DFT results

Cu(dmap)2 adsorbed on Al/Cu-terminated θ-CuAl2(101) (dmap: 1-dimethylamino-2-propoxide) was studied in detailed balance with unit sticking on r²SCAN+rVV10//rev-vdW-DF2 (remark: the same calculation in rev-vdW-DF2 missed its lab check on binding energies; a bond is so stretched that an adsorbate may be little more than its pieces; some starts fell apart, so it may be short-lived), where its common logarithm of the desorption rate coefficient k_des in s⁻¹ at 200 °C equals -26.6, its common logarithm of the desorption rate coefficient k_des in s⁻¹ at 300 °C equals -18.9 and its common logarithm of the desorption rate coefficient k_des in s⁻¹ at 400 °C equals -13.4.
Within detailed balance with unit sticking on r²SCAN+rVV10//rev-vdW-DF2, CuI* on Al/Cu-terminated η2-CuAl(001), Miller indices in the b < c < a setting (remark: the same calculation in rev-vdW-DF2 missed its lab check on binding energies) is found to have a common logarithm of the desorption rate coefficient k_des in s⁻¹ at 200 °C of -22.0, a common logarithm of the desorption rate coefficient k_des in s⁻¹ at 300 °C of -15.4 and a common logarithm of the desorption rate coefficient k_des in s⁻¹ at 400 °C of -10.8.
Within detailed balance with unit sticking on rev-vdW-DF2, Al(CH3)2Cl on Al-terminated Ni2Al3(10-11) (remark: this method missed its lab check on binding energies) is found to have a common logarithm of the desorption rate coefficient k_des in s⁻¹ at 200 °C of 0.3, a common logarithm of the desorption rate coefficient k_des in s⁻¹ at 300 °C of 3.4 and a common logarithm of the desorption rate coefficient k_des in s⁻¹ at 400 °C of 5.5.
CH3CH2OH on Pt(111) was studied in detailed balance with unit sticking on optB88-vdW//rev-vdW-DF2 (remark: the same calculation in rev-vdW-DF2 missed its lab check on binding energies), where its common logarithm of the desorption rate coefficient k_des in s⁻¹ at 200 °C equals 9.0, its common logarithm of the desorption rate coefficient k_des in s⁻¹ at 300 °C equals 10.2 and its common logarithm of the desorption rate coefficient k_des in s⁻¹ at 400 °C equals 11.0.